DFT results

Within DFT (r2SCAN), K3SrAm2O6 [C2/m] is found to have an O 2p electron count per atom (filled states) of 5.0 and an occupied O 2p band center relative to the Fermi level of -3.40 eV.

Within DFT (r2SCAN), CuAu6In [Amm2] is found to have an average interband dielectric loss factor ε″ over the 800–2500 nm band of 25.

Hf3NbMn8 [P3m1] was studied in DFT (r2SCAN), where its electronic density of states at the Fermi level N(EF) equals 0.52 per eV per atom.

LaYRh [P21/c] was studied in DFT (r2SCAN), where its orbital-resolved DOS at EF for La 5d (eV⁻¹ per La atom) equals 0.83, its orbital-resolved DOS at EF for La 4f (eV⁻¹ per La atom) equals 0.085, its orbital-resolved DOS at EF for Y 4d (eV⁻¹ per Y atom) equals 0.66 and its orbital-resolved DOS at EF for Rh 4d (eV⁻¹ per Rh atom) equals 0.11.

Within r2SCAN+rVV10, K2Hg3Ge2Te8 [C2] is found to have a ⟨V_Bader⟩(K) of 22.5 Å3, a ⟨V_Bader⟩(Hg) of 29.6 Å3, a ⟨V_Bader⟩(Ge) of 19.6 Å3 and a ⟨V_Bader⟩(Te) of 44.6 Å3.

Cs3La(N3)6 [P-1] was studied in DFT (r2SCAN), where its ⟨V_Bader⟩(Cs) equals 36.4 Å3, its ⟨V_Bader⟩(La) equals 18.7 Å3 and its ⟨V_Bader⟩(N) equals 14.8 Å3.

EuTa2O6 [Pnma] was studied in DFT (r2SCAN), where its closest Ta–O contact distance equals 1.92 angstrom and its closest Eu–O contact distance equals 2.51 angstrom.

TaMoCo4 [F-43m] was studied in DFT (r2SCAN), where its main component Vzz of the EFG tensor at Ta equals 0.00 ×10²¹ V/m², its main component Vzz of the EFG tensor at Mo equals 0.00 ×10²¹ V/m², its main component Vzz of the EFG tensor at Co equals -4.19 ×10²¹ V/m², its η of the EFG at Co equals 0.00, its magnitude of the Co quadrupole coupling constant equals 42.6 MHz and its highest zero-field quadrupole resonance frequency of the Co nuclei equals 9.13 MHz.

Within DFT (r2SCAN), Rb3NbPoSe3 [R3m] is found to have a non-SOC r2SCAN band gap of 1.98 eV.

Sm9Sb5O5 [P4/n] was studied in DFT (r2SCAN), where its plasma energy equals 2.14 eV, its √⟨v_F²⟩ equals 4.13 ×10⁵ m/s, its bulk resistivity × electron mean free path equals 48.2 ×10⁻¹⁶ Ω m², its lowest plasma frequency ωp equals 1.08 eV, its maximum Drude plasma frequency equals 2.51 eV and its product of bulk resistivity and mean free path (ρ0λ) along the optimal axis equals 36.2 ×10⁻¹⁶ Ω m².

Mg3Rh2PdSn3 [P-62m] was studied in DFT (r2SCAN), where its intensity reflection coefficient at 450 nm equals 41 %, its intensity reflection coefficient at 550 nm equals 45 %, its intensity reflection coefficient at 633 nm equals 54 % and its intensity reflection coefficient at 650 nm equals 56 %.

CrMn6B2 [Immm] was studied in DFT (r2SCAN), where its magnetic polarization J equals 1.77 T and its spin polarization P at the Fermi energy equals -26 %.